| crystal | symmetry | case | functional | remark | result |
|---|---|---|---|---|---|
| 3C-SiC | F-43m | pair made of a H interstitial defect and the C vacancy, most stable geometry for each charge state | DD-r2SCAN | not checked against measurements | ε(0/+) − E_v 2.18 eV; d(E_T − E_V)/dp, +1/0 level 3 meV/GPa; d(E_C − E_T)/dp, +1/0 level -4 meV/GPa |
| gas-phase reaction GaH2Me → GaHMe + H | - | - | a collision-limit estimate on r2SCAN-D4//PBE0-D3(BJ) | not checked against measurements | common logarithm of an upper bound on the high-pressure-limit rate constant in s⁻¹ at 200 °C -18.9; common logarithm of an upper bound on the high-pressure-limit rate constant in s⁻¹ at 300 °C -12.5; common logarithm of an upper bound on the high-pressure-limit rate constant in s⁻¹ at 400 °C -8.1 |
| dissociation of adsorbed CHOH into adsorbed CH and OH on the Al-terminated Al3Ti(110) surface | - | - | rev-vdW-DF2 | not checked against measurements | ΔE of reaction with adsorbates at infinite separation -1.91 eV |
| O vacancy near the amorphous HfO2/amorphous InGa3Zn2O8 interface | - | 1.7 Å from interface 2 in a-InGa3Zn2O8, coordinated by 2 Ga, 1 In and 1 Zn, E_F at the a-InGa3Zn2O8 VBM, chemical potential referenced to O2 molecules | DFT (r2SCAN) | one site in one model; a nearby site is lower; a lower state of another sort isn't counted; not converged with the cell's size; a lower structure may be missing; not checked against measurements | E_form(q = +2) -0.05 eV |
| diamond cubic Si | - | pair made of a Ni interstitial defect and a substitutional C dopant, charge 0, Cs symmetry, local vibrational mode: the highest of 3 found about its light atoms | DFT (r2SCAN) | further local modes may be missing | harmonic vibrational wavenumber 614 cm-1; harmonic wavenumber for a supercell of 64 lattice sites with single-k-point sampling 609 cm-1; harmonic LVM frequency (defect carbon as ¹³C instead of ¹²C) 594 cm-1 |
| (0001) surface of ruthenium with every fcc hollow occupied by one hydrogen atom | - | C atom (in C2H7N, which has no bond to the surface; bonded to 3 H and N; one of 2 alike) of reacted Sn(NMe2)4 (split into C6H18N3Sn (on Ru) and C2H7N (with H from the slab, with no bond to the surface)), θ = 0.99 nm⁻² | RPBE ΔSCF on r2SCAN+rVV10 geometries | not checked against measurements; other products may be lower; a charge-transfer final state, so the main line may lie higher | Fermi-referenced carbon 1s binding energy plus the adsorbate-free surface's work function, minus the 1s binding energy of carbon bonded to 3 H and N in gaseous Sn(NMe2)4 -0.65 eV |
| aqueous-phase scission of the silicon–oxygen bond in SiF3-OSi(OH)F2 (a molecular model for SiO2) by HF | - | 3 extra explicit H2O, [etchant] = 1 M, associative pathway | ωB97M-V/C-PCM//B3LYP-D4 | this method missed its lab check | G_rel of TS4 (Si-O scission, H transfer, T = 25 °C, isolated reactants as zero) 20.0 kJ mol⁻¹; ΔG(separated reactants → product complex) at 25 °C 23.2 kJ mol⁻¹ |
| V_O in Ru(0001)/a-Al2O3/Ru(0001) | - | N = 10.5×10¹³ cm⁻², a-Al2O3 site coordinated to 3 Al, 5.5 Å from the electrode's outermost plane at interface 2 | DFT (r2SCAN) | one site in one model; includes a wider rearrangement of the stack; not checked against measurements | E_f(E_F,electrode) relative to molecular O2 5.30 eV; scavenging energy for moving this site's O to an interstitial site inside the electrode (negative = favourable) 6.23 eV; relocation energy of oxygen from this site to the nearest interface (negative if favorable) 2.14 eV |
| Ir6 cluster on a (101)-oriented α-cristobalite SiO2 substrate with an areal density of 4.9 Si-CH3/nm² | - | best structure from the search, no reaction with the substrate | HSE06+D3(BJ)//r2SCAN+rVV10 | the same calculation in r2SCAN+rVV10 missed its lab check; rests on an intact structure that is metastable against reacting with the surface | energy gain per atom on clustering of isolated adatoms (positive if clustering is favourable) 3.12 eV; average energy per atom needed to remove all atoms of the cluster from the surface to vacuum as free atoms 3.69 eV; energy required to break up into separate 4- and 2-atom clusters on the surface 4.28 eV |
| CF3SO3H⁻(g, loosely bound complex) → CF2SO2OH(g) + F⁻(g) | - | parent molecule: trifluoromethanesulfonic acid | ωB97M-V//ωB97X-D3(BJ) | not checked against measurements | reaction energy for dissociation at 0 K 3.59 eV |
| a-Al2O3 (7.2 OH/nm²) | - | reaction APTES → C9H22NO3Si* + H* (by N-H scission; APTES = (3-aminopropyl)triethoxysilane), 1.11 nm² surface unit cell, gas-phase pressure of 10 Pa | transition-state theory on HSE06-D3(BJ)//r2SCAN+rVV10 | r2SCAN+rVV10 missed its lab check on sticking probabilities; crowded by its periodic images; one patch of a glass that a learned potential made; the slab has a lower form; with estimated vibrations | lg(k/s⁻¹) for the reaction starting from the adsorbed state, 250 °C -2.7 |
| amorphous In-Ga oxide (In:Ga = 3:1) | - | O atom (bonded to 3 In at 2.14 to 2.18 Å), defect-free, quenched sample 2 | r2SCAN with semicore states | such values missed their lab check; a learned potential made the glass; the sign means little, as η is near 1 | electric quadrupole coupling constant C_Q of the O-17 nucleus -3.65 MHz |
| the reaction cyclo[CCH(O)CCHCHCH]* → CCHCHCHCCHO* on Mo(111) | - | - | r2SCAN+rVV10//rev-vdW-DF2 | the same calculation in rev-vdW-DF2 missed its lab check | intrinsic activation energy of the surface step, from the adsorbed reactant 0.93 eV |
| cubic Pt3O4 | Pm-3n | r2SCAN-optimized geometry | DFT (PBEsol) | - | ⟨v_F⟩ 3.42 ×10⁵ m/s |
| wurtzite GaN with Er on 4.17% of the cation sites | - | stress-free, one quasi-random Ga46Er2N48 cell | r2SCAN+rVV10 | not checked against measurements | electromechanical coupling factor kt² 2.2 % |
| initially bare wurtzite ZnO(10-10) with 6.0 O/nm² each replaced by 2 F | - | reaction O(surface) + 2 HF(g) → 2 F(surface) + H2O(g), 1.34 nm² surface cell | r2SCAN+rVV10 | not checked against measurements | ΔE_r averaged over coverage from 0 to this value -1.74 eV; mean energy of reaction for raising the coverage from 4.5 per nm² to this value -2.12 eV |
| In(acac)3 adsorbed on fluorinated bixbyite In2O3(111), with 10.1 F per nm² | - | undissociated, 0.56 molecules/nm² | rev-vdW-DF2//r2SCAN+rVV10 | not checked against measurements; partly dissociated, with a bond stretched by over 18%; one of several forms of this termination | adsorption energy (negative if bound) -1.85 eV |
| RuAl | Pm-3m | Ni migration by the vacancy mechanism, on Al's site, paired with a vacancy of Al | RPBE on r2SCAN geometries | not checked against measurements; a lower, disordered structure isn't counted; the vacancy wasn't relaxed in its final electronic state | solute–vacancy binding enthalpy at 0 K (positive when the pair is bound) 0.15 eV |
| cubic Al3Sc | Pm-3m | F interstitial defect, ground-state site, F source: HF, by-product: H2 | RPBE on rescaled r2SCAN geometries | not checked against measurements | solution energy without ZPE correction 1.08 eV; ZPE-corrected solution energy (ZPE from r2SCAN) 1.03 eV |
| gas-phase reaction CH2CHC(O)CHCHCCH → CH2CHCO + CHCHCCH | - | - | a collision-limit estimate on CCSD(T)//PBE0-D3(BJ) with Lindemann falloff | not checked against measurements | log10 of the upper limit to the rate constant in s⁻¹ at 300 °C in 100 Pa of N2 -16.7 |
| non-crystalline Ga2O3 | - | O atom (neighbours Ga at 1.79 Å (which has 4 O), Ga at 1.79 Å (4 O)), undefected host, quenched structure no. 2, broadening width 1 eV, energies corrected to reproduce the experimental peak in ZnO | r2SCAN with half a core hole | such values missed their lab check; a learned potential made the glass | O K-edge absorption threshold (taken at a cross-section of 0.25 Mb) 532.14 eV; center of gravity of the O K-edge absorption from 528 to 548 eV 539.17 eV; location of the 1st of 4 maxima in the O K-edge absorption cross-section 534.3 eV; photon energy of O K-edge absorption peak 2 of 4 536.2 eV; O K-edge absorption peak energy (3rd of 4 peaks) 540.9 eV; position of the 4th of 4 absorption peaks at the O K edge 543.8 eV |
| planar-constrained hexagonal h-Al0.67Sc0.33N with 8.33% of the cations replaced by B | - | in-plane lattice fixed to that of wurtzite (0001) at -3% biaxial strain, one Al28Sc16B4N48 special quasirandom structure | DFT (LDA) | not checked against measurements | lattice parameter a 3.132 angstrom; lattice parameter c 4.706 angstrom |
| bare (110)-oriented rutile SnO2 surface | - | etch step Cl2(g) → Cl (on 1 O) + Cl (on 1 Sn) (Cl2 breaking its Cl-Cl bond), 1.29 nm² surface cell | HSE06-D3(BJ)//r2SCAN+rVV10 | not checked against measurements; sensitive to the slab's thickness | barrier height ΔE‡ above the adsorbed pre-reaction complex 0.22 eV; transition-state energy minus the sum of the isolated reactant energies -0.50 eV; E_a (reverse) 0.94 eV |
| monoclinic ZrO2(-111), hydroxylated (4.5 bridging OH per nm²) | - | HfCl4 adsorbed on a full inhibitor layer of ethanol (bound by EtOH + OH* → C2H5O* + H2O; 4.5 per nm²), less one molecule per cell,, 1.33 nm² supercell | transition-state theory on rev-vdW-DF2//r2SCAN+rVV10 | not checked against measurements; with estimated vibrations | Arrhenius activation energy of molecular desorption at 250 °C 2.24 eV; common logarithm of k_des in s⁻¹ for the molecularly adsorbed species leaving intact at 150 °C -9.4; common logarithm of k_des in s⁻¹ for the molecularly adsorbed species leaving intact at 250 °C -4.3; common logarithm of k_des in s⁻¹ for the molecularly adsorbed species leaving intact at 350 °C -0.9 |